DFT results

With PBEsol+SOC, we obtain for ordered Fe2In0.5Ga0.5N (space group No. 187) a density of states within about 0.2 eV of the Fermi level of 0.603 states/eV per atom, a largest spin moment on one atom of 0.840 μB and a largest orbital moment on one atom, in size of 0.002 μB. Calculations on copper(II) sulfide (space group No. 194) with DFT-PBEsol yield a density of states within about 0.2 eV of the Fermi level of 0.691 states/eV per atom, a mean Fermi velocity of 4.769 10⁵ m/s and an energy relative to the C2/m structure of 46.13 meV/atom. Calculations on IrFe5 (space group C2/m) with r²SCAN-L yield a density of states within about 0.2 eV of the Fermi level of 1.534 states/eV per atom. With DFT-PBEsol, we obtain for Pd6AuLi (space group P4/mmm) a density of states within about 0.2 eV of the Fermi level of 1.006 states/eV per atom, a shear modulus (Hill average) of 52.95 GPa, a Young's modulus (Hill average) of 143.8 GPa, an elastic constant C11 of 210.1 GPa, an elastic constant C12 of 151.3 GPa and an elastic constant C13 of 146.9 GPa. Calculations on HfNi2Si2 (hafnium nickel silicide) (space group No. 139) (uniaxial [110] strain of +0.5%) with SG4 yield a density of states within about 0.2 eV of the Fermi level of 0.519 states/eV per atom, an energy relative to the unstrained cell of 0.179 meV/atom and a uniaxial stress, positive in tension of 0.950 GPa. With DFT-r2SCAN, we obtain for BaMg5Ga2 intermetallic (space group No. 71) a density of states within about 0.2 eV of the Fermi level of 0.383 states/eV per atom. Calculations on Mg2Cu intermetallic (space group No. 225) with DFT-PBEsol yield a density of states within about 0.2 eV of the Fermi level of 0.456 states/eV per atom, a mean Fermi velocity of 9.722 10⁵ m/s, a shear modulus (Hill average) of 13.82 GPa, a Young's modulus (Hill average) of 37.87 GPa, an elastic constant C11 of 79.52 GPa and an elastic constant C12 of 33.20 GPa. With DFT-PBEsol, we obtain for Zr3TiN (zirconium titanium nitride) (space group No. 221) a density of states within about 0.2 eV of the Fermi level of 0.980 states/eV per atom. Calculations on Zr2CdN (zirconium cadmium nitride) (space group No. 63) with DFT-HSE06 yield a density of states within about 0.2 eV of the Fermi level of 0.359 states/eV per atom. With SCAN+rVV10, we obtain for Pt2In intermetallic (space group No. 139) (at 15 gigapascals) a density of states within about 0.2 eV of the Fermi level of 0.366 states/eV per atom, a mean Fermi velocity of 8.333 10⁵ m/s and an enthalpy relative to the P63/mmc structure of 42.11 meV/atom. With mBEEF, we obtain for TiTa4Fe5 intermetallic (space group No. 123) ((001) in-plane biaxial strain of +2.4%) (remark: doubtful) a density of states within about 0.2 eV of the Fermi level of 0.651 states/eV per atom, a spin polarisation near the Fermi level of 55.21 % and a largest spin moment on one atom of 1.522 μB. With DFT-r2SCAN, we obtain for Nb5MoMn4 (space group P4/mmm) a density of states within about 0.2 eV of the Fermi level of 0.500 states/eV per atom. Calculations on Ti5Cd3 intermetallic (space group No. 65) with DFT-r2SCAN (remark: doubtful: the average over energy may be far from the value at the Fermi level itself, and can even change the other way) yield a density of states within about 0.2 eV of the Fermi level of 1.046 states/eV per atom. Calculations on Gd3Ag3Si2Ge (space group No. 189) with DFT-r2SCAN yield a density of states within about 0.2 eV of the Fermi level of 0.143 states/eV per atom, a spin polarisation near the Fermi level of 1.01 %, a shear modulus (Hill average) of 53.18 GPa, a Young's modulus (Hill average) of 133.0 GPa, an elastic constant C11 of 145.6 GPa and an elastic constant C12 of 47.22 GPa. With DFT-r2SCAN, we obtain for MgCdZn2Te4 (space group I-4m2) a density of states within about 0.2 eV of the Fermi level of 0.408 states/eV per atom. Calculations on RhAgNiAl5 intermetallic (space group No. 156) (at 6 gigapascals) with optB88-vdW yield a density of states within about 0.2 eV of the Fermi level of 0.221 states/eV per atom. Calculations on V3Pd2Pt (space group P4/mmm) (+1.6% uniaxial strain along [110]) with TPSS yield a density of states within about 0.2 eV of the Fermi level of 0.881 states/eV per atom. With DFT-PBEsol, we obtain for PdPt2AgO6 (palladium platinum silver oxide) (space group No. 65) ((001) in-plane biaxial strain of +1.6%) a density of states within about 0.2 eV of the Fermi level of 0.381 states/eV per atom, an energy relative to the unstrained cell of 5.886 meV/atom and a mean in-plane stress, positive in tension of 5.265 GPa. Calculations on CaPt2Au4 intermetallic (space group No. 139) (+2.4% strain along the [110] axis, no transverse cell relaxation) with DFT-HSE06 yield a density of states within about 0.2 eV of the Fermi level of 0.311 states/eV per atom, an energy relative to the unstrained cell of 6.753 meV/atom and a uniaxial stress, positive in tension of 4.571 GPa. Calculations on A15 niobium-tin ((001) in-plane biaxial strain of +2%) with WC yield a density of states within about 0.2 eV of the Fermi level of 1.303 states/eV per atom. With DFT-PBEsol, we obtain for Fe5Co3 intermetallic (space group No. 139) a density of states within about 0.2 eV of the Fermi level of 0.475 states/eV per atom, a spin polarisation near the Fermi level of -32.76 %, a shear modulus (Hill average) of 112.8 GPa, a Young's modulus (Hill average) of 289.5 GPa, an elastic constant C11 of 397.3 GPa and an elastic constant C12 of 100.1 GPa. With revTPSS, we obtain for Ru3CoAl4 intermetallic (space group No. 139) ((110) in-plane biaxial strain of +1%) a density of states within about 0.2 eV of the Fermi level of 0.655 states/eV per atom. With vdW-DF-cx, we obtain for In2Cu3SnSb3 (indium copper tin antimonide) (space group No. 8) (uniaxial [010] strain of -1.5%) (remark: doubtful) a density of states within about 0.2 eV of the Fermi level of 0.456 states/eV per atom. With TASK, we obtain for Mg4Sn3 intermetallic (space group No. 71) (+5.4% shear deformation between [100] and [010]) a density of states within about 0.2 eV of the Fermi level of 0.322 states/eV per atom. Calculations on NdNi2Al5 (space group Immm) with DFT-PBEsol yield a density of states within about 0.2 eV of the Fermi level of 0.811 states/eV per atom, a spin polarisation near the Fermi level of 60.69 % and a largest spin moment on one atom of 3.067 μB. With MS1, we obtain for Ca2Co2SiN (space group No. 71) ((010) in-plane biaxial strain of -1.5%) a density of states within about 0.2 eV of the Fermi level of 0.463 states/eV per atom. Calculations on Ni4Cu3 intermetallic (space group No. 139) ((001) in-plane biaxial strain of -0.75%) with DFT-r2SCAN yield a density of states within about 0.2 eV of the Fermi level of 0.915 states/eV per atom, a spin polarisation near the Fermi level of -63.06 %, a largest spin moment on one atom of 0.637 μB, an energy relative to the unstrained cell of 0.706 meV/atom and a mean in-plane stress, positive in tension of -1.554 GPa. Calculations on BaAsF (space group No. 63) with DFT-HSE06 (remark: doubtful: the k-mesh, or the interpolation on it, may be too coarse) yield a density of states within about 0.2 eV of the Fermi level of 0.195 states/eV per atom. Calculations on ScHfCoNi intermetallic (space group No. 216) (+1.12% shear deformation between [001] and [110]) with DFT-r2SCAN yield a density of states within about 0.2 eV of the Fermi level of 0.798 states/eV per atom, a mean Fermi velocity of 4.224 10⁵ m/s, an energy relative to the unstrained cell of 0.315 meV/atom and a shear stress of 0.612 GPa. With DFT-PBEsol, we obtain for L12 TiCo3 ((110) in-plane biaxial strain of +3%) (remark: doubtful) a density of states within about 0.2 eV of the Fermi level of 1.195 states/eV per atom. With r²SCAN+rVV10, we obtain for SnMoS2Se2 (space group Pm) (at 4 GPa) a density of states within about 0.2 eV of the Fermi level of 0.335 states/eV per atom. Calculations on BePb3S3Se (space group No. 47) with DFT-r2SCAN yield a density of states within about 0.2 eV of the Fermi level of 0.086 states/eV per atom.